| compound | symmetry | case | method | remark | result |
|---|---|---|---|---|---|
| Cl adsorbed on clean AlN(10-10), coverage 6.5 nm⁻² | - | reaction Cl(g) → Cl(surface), 0.93 nm² surface cell | r²SCAN+rVV10 | not checked against measurements; a rebuilt layer, which a real surface needn't reach | mean reaction energy (from zero up to this coverage) -3.66 eV |
| O vacancy with added 2 F near the interface of amorphous Al2O3 on β-Ga2O3(-201) | - | a-Al2O3 side of interface 1, d = 1.1 Å | HISS | one site in one model; shallow levels aren't counted | stable charge across the gap of β-Ga2O3 0.00 e |
| cubic Y2O3 | No. 206 | W substituting for Y (WY), at the 8a Wyckoff position with 6 O nearest neighbours, average distance 2.28 Å | DD-RSH-CAM | - | zero phonon line (hole capture at charge +2) 3.58 eV; relaxation energy (hole capture at charge +2) 1.25 eV; mean phonon energy (hole capture at charge +2) 77 meV; lower bound on the Huang Rhys factor (hole capture at charge +2) 16.2; classical barrier to nonradiative capture (hole capture at charge +2) 1.07 eV; emission peak if radiative (hole capture at charge +2) 2.32 eV |
| reaction RhCp(CO)2(g) + AlI3(g) + 1/2 H2(g) → RhAl(s) + CpH(g) + 2 CO(g) + 3/2 I2(g) | - | - | ωB97M-V with measured sublimation enthalpies and rev-vdW-DF2's formation energy of the solid | this method missed its lab check | reaction enthalpy at 298 K 1.21 eV |
| 2-atom Rh cluster on the TiN(111) surface terminated with a monolayer of O substituting for the next N layer | - | most stable horizontal arrangement | r²SCAN+rVV10 | an idealized termination | shortest Rh-Rh distance within the cluster 2.56 Å; shortest distance to a surface O atom 2.07 Å; net Bader charge on the cluster 0.93 e; net Hirshfeld spin moment on the cluster 2.8 μB; adhesion energy against the free cluster frozen in this shape (positive if bound) 2.96 eV |
| the gas-phase dissociative ionization e⁻ + Zr(SiH3)(OMe)3 → Zr(OMe)3 + SiH3⁺ + 2 e⁻ | - | - | PBE0-D3(BJ)//ωB97X-D3(BJ) | not checked against measurements | thermochemical threshold energy at 0 K 10.83 eV |
| alpha-quartz SiO2 | No. 154 | Fe interstitial (Fe_i), minimum-energy configuration at every charge state | DFT (r2SCAN) | not checked against measurements | relaxation volume (charge +2, Fermi level at the valence band top) 5.0 Å³; relaxation volume (charge +2, Fermi level at the conduction band bottom) 34.8 Å³ |
| otherwise H-terminated Si(001)-(2×1) with nonrebonded SB steps | - | reaction SiH2(g) → SiH2* (addition to dangling bonds; the Si atom bridges the two sites) at two neighbouring atoms of a step's edge (bare Si and bare Si), 4.73 nm² surface cell | r²SCAN+rVV10 | a structure isn't fully relaxed; its electronic state is in doubt; one of the step's bonds has already formed | zero-point correction to the adsorption energy before reaction 0.14 eV |
| Si-Ge hydrolysis aided by F⁻ (aqueous, SiGe modeled as the cluster SiH2(GeH3)-GeH3) | - | 3 extra explicit H2O, [etchant] = 1 M, direct route, no adduct | ωB97M-V/C-PCM//B3LYP-D4 | this method missed its lab check | Gibbs energy of the reactant complex relative to the separated reactants (25 °C) 40.9 kJ/mol; Gibbs energy of the intermediate relative to the separated reactants (with the bond broken and a new group on the center, 25 °C) 62.8 kJ/mol; Gibbs energy of the second transition state relative to the separated reactants (H transfer, 25 °C) 80.4 kJ/mol; Gibbs energy of the product complex relative to the separated reactants (25 °C) -24.0 kJ/mol |
| cubic Ta | No. 229 | under [111] uniaxial compressive stress | RPBE | past the first instability in r2SCAN | true compressive stress (at 10% compressive strain) 22.9 GPa; true compressive stress (at 12% compressive strain) 32.6 GPa; true compressive stress (at 14% compressive strain) 45.3 GPa; true compressive stress (at 16% compressive strain) 61.1 GPa; true compressive stress (at 18% compressive strain) 80.2 GPa; true compressive stress (at 20% compressive strain) 103.9 GPa |
| the aqueous cleavage of the Si-O bond of Si(OH)3-OSi(OH)F2 (a cluster model of SiO2) by water (helped by H3PO4) | - | 3 further explicit waters, etchant at 1 mol/L, associative path | ωB97M-V/SMD//B3LYP-D4 | this method missed its lab check | Gibbs energy barrier at 25 °C (largest rise from the reactants or any minimum reached first) 76.1 kJ/mol; log10 of the Eyring rate per bond in s⁻¹ (25 °C, 1 mol/L of etchant) -0.5; log10 of the second-order Eyring rate constant per bond in L mol⁻¹ s⁻¹ (25 °C, dilute limit) -0.3 |
| bare monoclinic HfO2(-111) | - | C atom (bonded to 2 O and C, and to O of the surface) of intact adsorbed acetic acid, coverage 0.76 per nm² | r²SCAN ΔSCF on r²SCAN+rVV10 geometries | its lab check passed, but had no case like this; at best metastable, as a reacted form is lower | core-level C 1s binding energy (from the vacuum level of the adsorbate-free surface, calibrated to one measured line) 294.36 eV |
| gas-phase reaction Sn(NMe2)2(OiPr)2 → Sn(NMe2)2(OiPr) + OiPr | - | - | ωB97M-V//PBE0-D3(BJ) | not checked against measurements | bond dissociation enthalpy at 298 K 321.0 kJ/mol; Gibbs energy of reaction at 298 K and 1 bar 261 kJ/mol; Gibbs energy of reaction at 500 K and 1 bar 218 kJ/mol; Gibbs energy of reaction at 700 K and 1 bar 175 kJ/mol |
| the second transition state in the aqueous oxidation of the Si-Si bond of SiH2(OH)-Si(SiH3)(GeH3)2 (a cluster model of SiGe) by HO2⁻ | - | 3 further explicit waters, etchant at 1 mol/L, multistep oxidation; at this point: Si-O forms, Si-Si breaks, O-O breaks and H transfer | ωB97M-V/SMD//B3LYP-D4 | - | Si-Si Wiberg bond order (bond to the leaving group) 0.63; intrinsic atomic orbital charge on the central Si 1.06 e; intrinsic atomic orbital charge on the leaving Si -0.13 e |
| single Cl atom on freestanding graphene with one N-substituted nanopore (six-carbon ring removed, all 6 rim C atoms replaced) | - | at the landing position | rev-vdW-DF2 on r²SCAN+rVV10 geometries | - | net spin moment 1 μB |
| gas-phase dissociative electron attachment e⁻ + tBuSH → tBu + SH⁻ | - | parent molecule: tert-butanethiol | ωB97M-V//ωB97X-D3(BJ) | not checked against measurements | thermochemical threshold energy at 0 K 0.78 eV |
| zinc-blende InP | F-43m | Ta on In's site | DD-RSH-CAM | - | emission width at 300 K (electron capture at charge +2) 0.21 eV |
| loss of one N atom from adsorbed NBN to the Rh(211) surface, leaving BN* and N* | - | - | harmonic transition-state theory on RPBE//rev-vdW-DF2 | the barrier may be too low, as DFT didn't follow the whole path | log10 of the forward rate constant in s⁻¹ (200 °C) 7.0; log10 of the forward rate constant in s⁻¹ (300 °C) 8.1; log10 of the forward rate constant in s⁻¹ (400 °C) 8.8; log10 of the backward rate constant in s⁻¹ (300 °C, per site at unit coverages) 2.7 |
| reduced-density amorphous InGaZnO4 (ρ = 4.75 g cm⁻³) | - | O atom (neighbours Zn at 2.01 Å (which has 4 O), Ga at 2.02 Å (3 O), In at 2.21 Å (5 O), In at 2.21 Å (4 O); 2.51 Å from the defect) at an O vacancy (charge 0; the missing O was bonded to 2 In and 1 Ga; nearest metals Ga at 1.4 Å, In at 1.7 Å, In at 2.3 Å, Ga at 3.3 Å and Zn at 3.8 Å) | DFT (r2SCAN) | such values missed their lab check; a learned potential made the glass | quadrupole coupling C_Q of ¹⁷O 2.72 MHz; field-gradient asymmetry η 0.71 |
| scission of surface-bound CHCHCHCC into surface-bound CHCHCC and CH on Cu(111) | - | - | rev-vdW-DF2 | - | C-C distance in the transition state (breaking bond) 2.25 Å; magnitude of the transition state's imaginary frequency (rigid slab) 169 cm-1; net Bader charge on the adsorbate in the transition state -1.17 e; zero-point correction to the forward barrier -0.07 eV |
| proton-assisted ligand exchange of aqueous [AsCl(OH)2] with Cl⁻ ([AsCl(OH)2] + Cl⁻ + H⁺ ⇌ [AsCl2(OH)] + H2O) | - | - | ωB97M-V/C-PCM//B3LYP-D4 with no outer waters and a literature proton hydration energy | not checked against measurements, and ωB97M-V/SMD's mean absolute error on binding constants is 8.1 log units | log10 of the equilibrium constant at 25 °C -3.4 |
| gallium dangling bond back-bonded to three nitrogen atoms near the interface of Al2SiO5 with the (0001) surface of GaN | - | 0.9 Å into the GaN from interface 1, the Ga face, (0001), of GaN against Al2SiO5, total charge 0, reaction: Ga• + H2 → Ga-H + H | hybrid DFT (HSE06) | one path at one site in one model; the released atom ends up bonded, not free; not checked against measurements | energy of the initial state relative to the neutral dangling bond alone and H2 in the gas 1.10 eV; energy of the transition state relative to the neutral dangling bond alone and H2 in the gas 1.70 eV; reaction energy from separated reactants to separated products 1.42 eV |
| (Zn, Hf)-codoped w-GaN with Zn on 4.17% and Hf on 4.17% of cation sites | - | fully relaxed, single Ga44Zn2Hf2N48 SQS | DFT (PBEsol) | not checked against measurements | static permittivity perpendicular to c (at fixed strain) 10.39; static permittivity along c (at fixed strain) 11.69 |
| gas-phase dissociation Ir(allyl)(CO) → Ir(allyl) + CO | - | - | PBE0-D3(BJ)//ωB97X-D3(BJ) | not checked against measurements | bond dissociation energy at 0 K 2.77 eV |
| amorphous InGaZnO_x (In/Ga/Zn molar ratio 2/1/1) | - | In atom (bonded to 5 O; 3.64 Å from the defect) at interstitial H (charge +1; as a hydroxyl; nearest metals Zn at 2.5 Å, Ga at 2.5 Å, In at 2.6 Å, Ga at 2.7 Å and In at 2.8 Å) | DFT (r2SCAN) | not checked against measurements; a learned potential made the glass; without the cell's charged background, about 0.2 eV higher per unit of positive charge; with the core hole its sign may differ | initial-state In 1s binding-energy shift (relative to its element's mean in the defect-free film) 0.22 eV; initial-state In 1s binding-energy shift (relative to the same atom without the defect) 0.02 eV |
| sapphire (Al2O3) | - | Ge-vacancy pair (GeAl–VO), charge 0, spin 1/2, about C1 symmetry, nucleus: O with 3 Al at 1.84 to 1.97 Å and 1 Ge at 1.95 Å, 1.95 Å from the atom with the most spin | r²SCAN on HSE06 geometries | in a test radical the isotropic part was over 25% off the all-electron value | isotropic ¹⁷O hyperfine coupling a -55.6 MHz; axial ¹⁷O hyperfine coupling b (A∥ = a + 2b) -7.62 MHz |
| single Ca atom on freestanding pristine hexagonal bilayer SiO2 | - | relaxed adsorption geometry | r²SCAN+rVV10 | - | Bader charge of Ca 0.82 e; Hirshfeld moment of Ca 0.25 μB; net spin moment 0 μB; shortest Ca-O distance 2.63 Å; shortest Ca-Si distance 3.29 Å |
| O⁻ production by DEA to gas-phase PO(OH)2 with P(OH)2 as the neutral fragment | - | - | r²SCAN-D4//ωB97X-D3(BJ) | not checked against measurements | thermochemical threshold energy at 0 K 4.10 eV |
| wurtzite AlN with Y on 8.33% of the cation sites | - | (0001) film at -1% biaxial strain, one quasi-random Al44Y4N48 cell | r²SCAN+rVV10 | - | volume per cation site 21.51 Å³; c/a ratio 1.613; mean internal parameter u 0.3813; mean in-plane stress (positive if tensile) -4.3 GPa |
| polar orthorhombic (Pca21) Hf0.5Zr0.5O2 with Sc on 6.25% of the cation sites and compensating vacancies on 1.56% of the O sites | - | (001) film at +2% biaxial strain, one quasi-random Hf15Zr15Sc2O63 cell, uniform polarization reversal with oxygen crossing the cation planes, through Pbcm | r²SCAN+rVV10 | not checked against measurements | switching barrier 153.7 meV per formula unit; energy of the reversed state relative to the start, with the dopants left in place 2.9 meV per formula unit; spontaneous polarization (half the charge switched along c) 69.2 μC/cm² |
| β-Si3N4 | No. 176 | Ag interstitial (Ag_i), net spin moment: 1 μB for charge -2, 0 μB for charge -3 | hybrid DFT (HSE06) | one charge is never the lowest (negative U) | mass-weighted displacement ΔQ between the charge states (-2/-3) 1.20 amu^½ Å; largest displacement of an atom between the charge states (-2/-3) 0.10 Å |
| MgCl2(s) | R-3m | etch reaction MgCl2(s) + 2 H2(g) → MgH2(g) + 2 HCl(g) | ωB97M-V//r²SCAN+rVV10 | only r2SCAN+rVV10 has a lab check's verdict | overall reaction energy per atom removed 6.39 eV |